Computed values

According to r²SCAN+U, CoTi3Sn2(PO4)6 (space group #1) has an E(VB) − E(VB−1) in the spin channel of the valence-band maximum of 0.05 eV and an absolute VBM↑–VBM↓ separation of 0.44 eV. At the r²SCAN+rVV10 level, RbLiReCl6 (space group #163) shows an E(VB) − E(VB−1) in the spin channel of the valence-band maximum of 0.00 eV. According to r2SCAN meta-GGA, CeV2O6(IO3) (space group #57) has an E(VB) − E(VB−1) in the spin channel of the valence-band maximum of 0.00 eV and an absolute VBM↑–VBM↓ separation of 0.01 eV. According to r²SCAN+U, Li3Mn3CrO8 (space group #12) has an E(VB) − E(VB−1) in the spin channel of the valence-band maximum of 0.05 eV. According to r²SCAN+rVV10, K3Ac3US8 (space group #166) has an E(VB) − E(VB−1) in the spin channel of the valence-band maximum of 0.06 eV. At the r²SCAN+U+rVV10 level, Rb2VCl4F2 (space group #12) shows an E(VB) − E(VB−1) in the spin channel of the valence-band maximum of 0.10 eV. According to r²SCAN+rVV10, K2UAs2Se6 (space group #2) has an E(VB) − E(VB−1) in the spin channel of the valence-band maximum of 0.00 eV. According to r2SCAN meta-GGA, CePdF6 (space group #163) has an E(VB) − E(VB−1) in the spin channel of the valence-band maximum of 0.00 eV. According to r²SCAN+U, Na3Ga3VO8 (space group #12) has an E(VB) − E(VB−1) in the spin channel of the valence-band maximum of 1.25 eV. At the r²SCAN+U level, manganese(III) metaphosphate (space group #2) shows an E(VB) − E(VB−1) in the spin channel of the valence-band maximum of 0.09 eV. At the r2SCAN meta-GGA level, K2BaIrO5 (space group #71) shows an E(VB) − E(VB−1) in the spin channel of the valence-band maximum of 0.15 eV. At the r2SCAN meta-GGA level, Y3Mg2CrS8 (space group R-3m) shows an E(VB) − E(VB−1) in the spin channel of the valence-band maximum of 0.00 eV. According to r2SCAN meta-GGA, AgPdIrF6 (space group #102) has an E(VB) − E(VB−1) in the spin channel of the valence-band maximum of 0.00 eV. According to r2SCAN meta-GGA, CaPdF4 (space group #14) has an E(VB) − E(VB−1) in the spin channel of the valence-band maximum of 0.05 eV. According to r²SCAN+U, SrMnGe2O6 (space group C2/c) has an E(VB) − E(VB−1) in the spin channel of the valence-band maximum of 0.02 eV. At the r2SCAN meta-GGA level, Rb2Sr2NpO6 (space group #12) shows an E(VB) − E(VB−1) in the spin channel of the valence-band maximum of 0.95 eV and an absolute VBM↑–VBM↓ separation of 0.86 eV. At the r2SCAN meta-GGA level, Na3NpS4 (space group #13) shows an E(VB) − E(VB−1) in the spin channel of the valence-band maximum of 0.13 eV. According to r2SCAN meta-GGA, Na2Ba4Ru2O11 (space group #38) has an E(VB) − E(VB−1) in the spin channel of the valence-band maximum of 0.00 eV. At the r²SCAN+U+rVV10 level, K3Mn2Cl7 (space group #139) shows an E(VB) − E(VB−1) in the spin channel of the valence-band maximum of 0.00 eV. At the r²SCAN+rVV10 level, Cs3TlU2Se6 (space group #12) shows an E(VB) − E(VB−1) in the spin channel of the valence-band maximum of 0.23 eV. According to r²SCAN+rVV10, MnGa2Te3S (space group P1) has an E(VB) − E(VB−1) in the spin channel of the valence-band maximum of 0.09 eV. At the r²SCAN+rVV10 level, Rb3CuMg2Cl9 (space group #12) shows an E(VB) − E(VB−1) in the spin channel of the valence-band maximum of 0.35 eV. According to r²SCAN+rVV10, Cs2Cu2PaS4 (space group C2/m) has an E(VB) − E(VB−1) in the spin channel of the valence-band maximum of 1.15 eV. According to r2SCAN meta-GGA, EuH2P2O7 (space group #15) has an E(VB) − E(VB−1) in the spin channel of the valence-band maximum of 0.00 eV. According to r²SCAN+U+rVV10, CsKCoBr4 (space group P21/m) has an E(VB) − E(VB−1) in the spin channel of the valence-band maximum of 0.00 eV. At the r²SCAN+U level, BaYFe4O7 (space group #5) shows an E(VB) − E(VB−1) in the spin channel of the valence-band maximum of 0.13 eV. According to r²SCAN+rVV10, Na5USe5 (space group #12) has an E(VB) − E(VB−1) in the spin channel of the valence-band maximum of 0.00 eV. According to r2SCAN meta-GGA, manganese thiogallate (space group #121) has an E(VB) − E(VB−1) in the spin channel of the valence-band maximum of 0.01 eV. According to r²SCAN+U+rVV10, NaIn2TiBr6 (space group P-1) has an E(VB) − E(VB−1) in the spin channel of the valence-band maximum of 0.30 eV. At the r²SCAN+U+rVV10 level, Cs3KMn2Cl8 (space group P-3m1) shows an E(VB) − E(VB−1) in the spin channel of the valence-band maximum of 0.00 eV. According to r²SCAN+U, Sr3Ca5Mn5Ti3O24 (space group #1) has an E(VB) − E(VB−1) in the spin channel of the valence-band maximum of 0.00 eV. According to r2SCAN meta-GGA, AcPdTeO6 (space group P-31c) has an E(VB) − E(VB−1) in the spin channel of the valence-band maximum of 0.00 eV.